compound; space group; system; method; remark; result
glassy Al2SiO5; -; reaction Si-O + H2 → Si-H + H-O of one molecule with one Si-O bond, at a 1.62 Å Si–O bond taken as representative, attacked Si coordinated to 5 O, leaving O to 1 Si and 2 Al at angles of 93° and 132° to the bond, IS with the molecule adjacent; r2SCAN+rVV10; a learned potential made the glass; "r(Si_attacked–O_leaving) 1.62 Å; distance from the molecule-derived attacking H to the attacked Si site 5.09 Å; H–H separation between the attacking and transferring atoms of the molecule 0.74 Å; O···H distance (leaving atom to transferred atom) 3.89 Å"
zinc-blende ZnS; F-43m; Pb on Zn's site, in its lowest form at each charge; r2SCAN; not checked against measurements; "relaxation volume (charge state +1, electron reservoir at the VBM) 22.9 Å3; relaxation volume for q = +1, EF at the CBM 32.2 Å3; strain derivative of the defect formation energy, dE_f/dε, for biaxial tension in the (001) plane, q = +1, EF at the VBM -90 meV/%; first derivative of the defect formation energy with respect to tensile strain, [110] uniaxial stress, q = +1, Fermi level pinned at the top of the valence band -46 meV/%"
wurtzite AlN; P63mc; Li on Al's site next to Si on Al's site, in its lowest form at each charge; r2SCAN; not checked against measurements; "lowest of the three principal elastic dipole components, charge -1, Fermi level pinned to the VBM (positive = lattice dilation) -7.9 eV; elastic dipole tensor, middle principal component, q = -1, EF at VBM, positive if the defect expands the lattice 2.5 eV; highest principal component of the elastic dipole tensor, P_max (charge state -1, Fermi level at the valence band maximum, positive for expansion of the host) 4.4 eV"
gaseous SiMe3(NHSiMe3); -; name: hexamethyldisilazane (HMDS); binary-encounter-Bethe (BEB) theory on G0W0 levels//ωB97X-D3(BJ); not checked against measurements; electron energy at the ionization cross section maximum 69 eV
SiO2(10-10) α-quartz surface bearing 7.6 vicinal silanols/nm²; -; reaction O-H* + InMe3 → O-InMe2* + CH4 (first ligand exchange), cell cross-section 1.31 nm² parallel to the surface; r2SCAN+rVV10; -; "Bader charge on the reacting H atom in the transition state 0.48 e; Bader charge on the reacting In atom in the transition state 1.38 e; Bader charge on the reacting C atom in the transition state -0.45 e"
the reaction Mo((CH3)3CN)2(N(CH3)2)2* → Mo((CH3)3CN)2(CH3NCH2)(N(CH3)2)* + H* on Mo(321) precovered with 1.8 (CH3)3CN per nm²; -; 1.67 nm² cell; rev-vdW-DF2; "this method missed its lab check on clean surfaces' barriers; it may split as it lands"; Ea from the adsorbed reactant 0.62 eV
B2Nb; P6/mmm, #191; Re_i defect; RPBE on r2SCAN geometries; "not checked against measurements; it pushes an atom of B off its site"; heat of solution of Re from bulk rhenium 8.36 eV
regular Si-O bond near the interface of nitrided SiO2 on Si0.75Ge0.25(110) strained to Si; -; 0.0 Å into the amorphous SiO2 from interface 1, total charge 0, reaction: among the atoms of Si-O + H2, a step that breaks H-H and forms Si-H and O-H; RPBE; "one path at one site in one model; a more direct path may be much lower; not checked against measurements"; apparent activation energy relative to the separated neutral site and gas-phase H2 2.55 eV
monoclinic Ga2O3; -; Re_Ga defect, charge +4, on the Ga site with 4 O at 1.84 to 1.87 Å, atom: O with 1 Re at 1.74 Å, 1.7 Å from the defect; HSE06 ΔSCF on r2SCAN geometries; such values missed their lab check; "O 1s XPS chemical shift vs. the equivalent site in the defect-free crystal 2.97 eV; O 1s XPS chemical shift vs. the mean of all oxygen sites in the defect-free crystal 3.07 eV"
Si-doped InSb (F-43m, 2.3×10²⁰ cm⁻³, 1.56% of In sites substituted); -; neutral dopants in a periodic supercell, lattice constants fixed at the undoped r2SCAN+rVV10 values, without SOC; LAK on r2SCAN geometries; "the same calculation in HSE06 missed its lab check; the band is ill-defined at some k-points; the sampled k-points may miss some valleys"; "EF relative to the VB edge 1.072 eV; increase in the optical absorption threshold energy 0.772 eV; optical effective mass of the conduction electrons 0.165 mₑ; ωp (unscreened) 1.37 eV"
bilayer of boron phosphide on MoSSe (Se-Mo-S from the bottom) midway between AbA Bc and AbA Ca stacking; -; stacking listed bottom to top, anions in uppercase, layers strained to a common in-plane lattice constant; optB86b-vdW; "not checked against measurements; sensitive to the choice of valence shells"; "ΔE relative to AbA Bc stacking 25.92 meV per unit cell; vertical distance between the nearest atomic planes of adjacent layers 3.427 Å"
an O vacancy near the interface of SiO2 on relaxed Si0.25Ge0.75(001); -; 0.0 Å into the amorphous SiO2 from interface 1, at a site bonded to 2 Si; HSE06; "one site in one model; one charge is only metastable; this method missed its lab check; includes rebonding"; configuration coordinate displacement ΔQ for the 0/-2 transition 9.2 amu^½ Å
ordered Hf0.5Zr0.5O2; Pc, #7; nearest-neighbor H_i–V_O pair, at an O site coordinated by 1 Hf and 2 Zr (mean distance 2.11 Å), magnetic moment 0 μB in charge state -1 and 1 μB in charge state -2, metastable configuration in charge state -1; HISS; "the host also self-traps holes; such values missed their lab check"; vertical optical emission energy, defect to valence band, charge -2 before capture 4.73 eV
reaction WF6* + Al* → WF5* + AlF* on the W(110) surface; -; -; RPBE//rev-vdW-DF2; "an adsorbed state has a lower form, perhaps behind a barrier; the saddle is only one stage's, and another may be higher; DFT didn't follow the whole path"; reaction barrier referenced to the separately adsorbed reactants 0.15 eV
splitting of surface-bound CHCHCHCHC into surface-bound CHCHC and C2H2 on the Si-terminated (210) face of HfSi (b shortest, a longest); -; -; RPBE//rev-vdW-DF2; a much lower path may exist; Ea from the adsorbed reactant 1.75 eV
Si0.5Ge0.5(100): OH on each dimer Si, H on each dimer Ge, on alternate sides of the row; -; etch step (*Ge)(*GeH)(*Si)Si(OH) + HF(g) + HF(g) → (*Ge)(*GeH)(*Si)SiF + HF(g) + H2O(g) (HF replacing OH, with a second HF as the proton's relay), starting geometry around one Si atom: bonds of 1.66 Å (Si-O), 2.37 Å (Si-Si), 2.39 and 2.46 Å (Si-Ge), in a cell of 1.22 nm²; transition-state theory on r2SCAN+rVV10; "this method missed its lab check on barriers; one random arrangement of the alloy"; "common logarithm of the elementary-step rate constant in s⁻¹ at 25 °C, referenced to the adsorbed state 0.2; common logarithm of the elementary-step rate constant in s⁻¹ at 250 °C, referenced to the adsorbed state 5.0; common logarithm of the elementary-step rate constant in s⁻¹ at 600 °C, referenced to the adsorbed state 7.6"